{"formula": "surface reaction CH₃CHCHC(ads) → CH₂CHCHC(ads) + H(ads) on C49-TiSi₂(021) with Si termination (lattice parameters a < c < b)", "xc": "r2SCAN+rVV10//rev-vdW-DF2", "remark": "the same calculation in rev-vdW-DF2 missed its lab check", "activation energy from the adsorbed reactant [eV]": 1.49}
{"formula": "the reaction CHCHCC* → C2H2* + C2* on Al/Ir-terminated IrAl(110)", "xc": "rev-vdW-DF2", "remark": "this method missed its lab check", "activation energy from the adsorbed reactant [eV]": 1.35}
{"formula": "the reaction Mo((CH3)3CN)2(HN(CH3)2)(N(CH3)2)(NH)* → Mo((CH3)3CN)2(N(CH3)2)(NH)* + HN(CH3)2* on Mo/N-terminated β-Mo2N(001)", "xc": "optB88-vdW//rev-vdW-DF2", "remark": "the same calculation in rev-vdW-DF2 missed its lab check", "activation energy from the adsorbed reactant [eV]": 0.07}
{"formula": "elementary step Al(CH₃)₃Cl* + * → Al(CH₃)₃* + Cl* on Co(0001)", "xc": "r2SCAN+rVV10//rev-vdW-DF2", "remark": "the same calculation in rev-vdW-DF2 missed its lab check; a bond is so stretched that an adsorbate may be little more than its pieces; only an estimate, as no saddle converged; a reactant or product has no intact minimum", "activation energy from the adsorbed reactant [eV]": 0.23}
{"formula": "cleavage of bromine from surface-bound SiBr₃N(CH₃)₂, with SiBr₂N(CH₃)₂ and Br both staying adsorbed, on tetragonal WSi₂(112) terminated by silicon", "xc": "optB88-vdW//rev-vdW-DF2", "remark": "the same calculation in rev-vdW-DF2 missed its lab check", "activation energy from the adsorbed reactant [eV]": 0.58, "apparent activation energy relative to the gas-phase reactant [eV]": -0.54}
{"formula": "Pt(CH₃)(CO)₂* → Pt(CO)₂* + CH₃* over the Si-terminated (011) facet of PtSi (b < a < c)", "xc": "optB88-vdW//rev-vdW-DF2", "remark": "the same calculation in rev-vdW-DF2 missed its lab check", "activation energy from the adsorbed reactant [eV]": 0.16}
{"formula": "the reaction PH* → H* + P* on Rh(111)", "xc": "RPBE//rev-vdW-DF2", "remark": "the saddle is mainly another motion than the bond's breaking", "activation energy from the adsorbed reactant [eV]": 0.33}
{"formula": "reaction Al(C2H5)(acac)* → Al(acac)* + C2H5* on Al/Ni-terminated NiAl(110)", "case": "acac: acetylacetonate", "xc": "optB88-vdW//rev-vdW-DF2", "remark": "the same calculation in rev-vdW-DF2 missed its lab check", "activation energy from the adsorbed reactant [eV]": 0.86}
{"formula": "MoOCl₃(ads) → MoCl₃(ads) + O(ads) on Si-terminated Mo₃Si(110)", "xc": "rev-vdW-DF2", "remark": "this method missed its lab check; the barrier may be too low, as DFT didn't follow the whole path", "activation energy from the adsorbed reactant [eV]": 0.72, "apparent activation energy relative to the gas-phase reactant [eV]": -2.52}
{"formula": "the reaction Al(C2H5)I2* → Al(C2H5)I* + I* on Al-terminated γ-TiAl(110)", "xc": "r2SCAN+rVV10//rev-vdW-DF2", "remark": "the same calculation in rev-vdW-DF2 missed its lab check; the slab's lower magnetic state isn't used", "activation energy from the adsorbed reactant [eV]": 0.03, "apparent activation energy relative to the gas-phase reactant [eV]": -2.06}
{"formula": "elementary step CH₃CHO* → CH₃CO* + H* at the Ni/Si-terminated (111) surface of NiSi", "xc": "rev-vdW-DF2", "remark": "this method missed its lab check", "activation energy from the adsorbed reactant [eV]": 0.74, "apparent activation energy relative to the gas-phase reactant [eV]": -1.28}
{"formula": "reaction Ru(CH2CHCHCH2)(PhEt)* → Ru(PhEt)* + CH2CHCHCH2* on Ru(0001) precovered with 7.5 H per nm²", "case": "1.59 nm² cell, PhEt: ethylbenzene", "xc": "optB88-vdW//rev-vdW-DF2", "remark": "the same calculation in rev-vdW-DF2 missed its lab check on clean surfaces' barriers; the barrier may be far too high, as the path may not begin at the reactant's lowest pose; DFT didn't follow the whole path", "activation energy from the adsorbed reactant [eV]": 1.04, "apparent activation energy relative to the gas-phase reactant [eV]": -2.00, "transition-state destabilisation relative to the clean surface, both energies referenced to the gas (positive = less stable) [eV]": 0.66}
{"formula": "elementary step CH₃CH(CH₃)NC(CH₃)NC(CH₃)₂O* + * → CH₃CH(CH₃)NC(CH₃)NC(CH₃)CH₃* + O* on Cu(111)", "xc": "rev-vdW-DF2", "remark": "this method missed its lab check; the top lies below the separated reactants or products", "activation energy from the adsorbed reactant [eV]": 0.88}
{"formula": "reaction Al(C2H5)2(dmap)* → Al(C2H5)(dmap)* + C2H5* on Al-terminated θ-CuAl2(001)", "case": "dmap: 1-dimethylamino-2-propoxide", "xc": "rev-vdW-DF2", "remark": "this method missed its lab check; the barrier may be far too high, as the path may not begin at the reactant's lowest pose", "activation energy from the adsorbed reactant [eV]": 0.99, "apparent activation energy relative to the gas-phase reactant [eV]": -0.81}
{"formula": "Mo(PF₂)(PF₃)₂(a) → Mo(PF₂)(PF₃)(a) + PF₃(a) on the molybdenum (110) surface", "xc": "rev-vdW-DF2", "remark": "this method missed its lab check; further bonds break past the saddle", "activation energy from the adsorbed reactant [eV]": 0.38}
{"formula": "RuH(PF₃)(ads) → Ru(PF₃)(ads) + H(ads) on Al-terminated RuAl(100)", "xc": "r2SCAN+rVV10//rev-vdW-DF2", "remark": "the same calculation in rev-vdW-DF2 missed its lab check", "activation energy from the adsorbed reactant [eV]": 0.85}
{"formula": "C2* decomposition to 2 C* over TaSi₂(101̄2) with Si termination", "xc": "rev-vdW-DF2", "remark": "this method missed its lab check; the saddle has no imaginary mode on a rigid slab", "activation energy from the adsorbed reactant [eV]": 1.26}
{"formula": "the reaction Zr(N(CH3)2)2(Cp)* → Zr(N(CH3)2)2* + (Cp)* on Si-terminated ZrSi2(021) (axes c < a < b)", "xc": "RPBE//rev-vdW-DF2", "remark": "the saddle has no imaginary mode on a rigid slab; the barrier may be far too high, as the path may not begin at the reactant's lowest pose; DFT didn't follow the whole path", "activation energy from the adsorbed reactant [eV]": 1.57}
{"formula": "decomposition of adsorbed CCN to adsorbed CN and adsorbed atomic carbon over the Si-terminated (011) surface of MnP-structured RhSi (lattice constants b < a < c)", "xc": "r2SCAN+rVV10//rev-vdW-DF2", "remark": "the same calculation in rev-vdW-DF2 missed its lab check", "activation energy from the adsorbed reactant [eV]": 2.01}
{"formula": "the reaction HCN* → CH* + N* on Al/Co-terminated CoAl(110)", "xc": "RPBE//rev-vdW-DF2", "activation energy from the adsorbed reactant [eV]": 1.61, "apparent activation energy relative to the gas-phase reactant [eV]": 0.14}
{"formula": "AlH(CH₃)Cl(ads) → AlH(CH₃)(ads) + Cl(ads) on Al-terminated Al₃Ti(110)", "xc": "r2SCAN+rVV10//rev-vdW-DF2", "remark": "the same calculation in rev-vdW-DF2 missed its lab check", "activation energy from the adsorbed reactant [eV]": 0.25, "apparent activation energy relative to the gas-phase reactant [eV]": -1.72}
{"formula": "breakdown of CC(CF₃)O already adsorbed on iridium (211) into CF₃CO* and adsorbed C", "xc": "RPBE//rev-vdW-DF2", "activation energy from the adsorbed reactant [eV]": 0.87}
{"formula": "decomposition of surface-bound NH₂ to NH* and H* on Ru/Si-terminated CsCl-type RuSi (110)", "xc": "r2SCAN+rVV10//rev-vdW-DF2", "remark": "the same calculation in rev-vdW-DF2 missed its lab check", "activation energy from the adsorbed reactant [eV]": 0.97}
{"formula": "Ta(CH₃)₂Cl(a) → Ta(CH₃)Cl(a) + CH₃(a) at the Al-terminated Al₃Ta(110) surface", "xc": "optB88-vdW//rev-vdW-DF2", "remark": "the same calculation in rev-vdW-DF2 missed its lab check; the saddle is mainly another motion than the bond's breaking", "activation energy from the adsorbed reactant [eV]": 0.52}